Within rev-vdW-DF2, an ordered monolayer of the carboxylic acid C12H24O2 (R-COOH → RCOO* + ½ H2, R = undecyl) on unmodified molybdenum (110) (surface density 4.09 molecules per nm², 2 in each cell) (remark: a carboxylate has bent over, and binds through its carbon too) is found to have a number of gauche defects in the tails of 0 per cell, an average number of bonds to the surface of 6 per molecule, an average O(molecule)–Mo(surface) bond distance of 2.18 Å and an average C(molecule)–Mo(surface) bond distance of 2.43 Å.
The reaction O-SiHCl2* + H → O-SiCl2* + H2 (hydrogen abstraction by a radical; following O-H* + SiHCl3 → O-SiHCl2* + HCl; the grafted Si is bonded to one O of the surface) on α-cristobalite SiO2(101) with 4.9 single silanols per nm² (1.63 nm² cell) was studied in transition-state theory on HSE06-D3(BJ)//r2SCAN+rVV10 with a ωB97M-V cluster correction (remark: not checked against measurements), where its common logarithm of the reaction rate in s⁻¹ per open site under 1 Torr of reactant gas at 100 °C equals 3.6, its common logarithm of the reaction rate in s⁻¹ per open site under 1 Torr of reactant gas at 200 °C equals 4.2, its common logarithm of the reaction rate in s⁻¹ per open site under 1 Torr of reactant gas at 300 °C equals 4.5 and its common logarithm of the reaction rate in s⁻¹ per open site under 1 Torr of reactant gas at 400 °C equals 4.8.
Within a collision-limit estimate on PBE0-D3(BJ), the gas-phase reaction ZnMe(OSiMe3) → ZnMe + OSiMe3 (remark: not checked against measurements) is found to have a common logarithm of an upper bound on the high-pressure-limit rate constant in s⁻¹ at 200 °C of -29.5, a common logarithm of an upper bound on the high-pressure-limit rate constant in s⁻¹ at 300 °C of -21.3 and a common logarithm of an upper bound on the high-pressure-limit rate constant in s⁻¹ at 400 °C of -15.5.
Within r²SCAN, an In atom (bonded to 5 O; to 6 O without the defect; 2.44 Å from the defect) at an O vacancy holding one H (charge +1; as H on metal; the missing O was bonded to 2 In and 1 Ga; nearest metals Ga at 1.9 Å, In at 2.2 Å, In at 2.4 Å, Ga at 3.0 Å and Ga at 3.4 Å) in amorphous In-Ga oxide (In:Ga = 1:2) (remark: not checked against measurements; a learned potential made the glass; without the cell's charged background, about 0.2 eV higher per unit of positive charge; with the core hole its sign may differ) is found to have an initial-state ΔBE(In 1s) vs. the In mean in the defect-free film of 0.57 eV and an initial-state contribution to the In 1s binding energy shift, referenced to the same atom with no defect present of 0.28 eV.
Within r²SCAN, an extra Na atom in fluorosilicate glass (SiOF) with 7% F (charge +1, mean over cells) (remark: the glass is a bond-switching model) is found to have a Q_Bader(Na) at the saddle point of the migration path of 0.92 e, a net spin moment at the transition state of migration of 0 μB, a nearest-neighbour distance of Na at the migration saddle point of 2.18 Å and an E_strain(TS) of the amorphous host, migration of 0.48 eV.
An O atom (neighbours Ga at 1.94 Å (which has 5 O), Zn at 2.01 Å (4 O), In at 2.06 Å (4 O); 2.79 Å from the defect) at an O vacancy (charge 0; the missing O was bonded to 1 Ga and 2 Zn; nearest metals Ga at 1.4 Å, Zn at 1.8 Å, Zn at 1.9 Å, Ga at 2.9 Å and Ga at 3.0 Å) in non-crystalline InGaZnO4 formed by cooling at 3 kelvin per picosecond was studied in HSE06 ΔSCF on r2SCAN geometries (remark: not checked against measurements; a learned potential made the glass), where its ΔBE(O 1s) relative to the O mean in the defect-free film equals -0.81 eV.
wurtzite ZnO with Mg on 16.7% of the cation sites ((0001) film at 0% biaxial strain, one quasi-random Zn40Mg8O48 cell, uniform polarization reversal through the layered hexagonal structure) was studied in r²SCAN, where its half of the polarisation reversal 2P_s along the c-axis equals 83.6 μC cm⁻².
Within PBEsol, Si at the Cu(111)/TaN(0001) coincidence interface with N-terminated WC-type TaN (solute coverage 1 atom per 0.66 nm², 4:3 coincidence cell, 30° rotation, TaN strained -0.6% and -0.6%) (remark: the same calculation in r2SCAN missed its lab check; an idealized interface, with no sites tried inside the TaN; the fracture surfaces are metastable) is found to have an effect of solute on work of separation, per solute atom, Rice-Wang (positive = cohesion-enhancing, negative = embrittling), TaN-side fracture surface carrying the solute of -0.76 eV.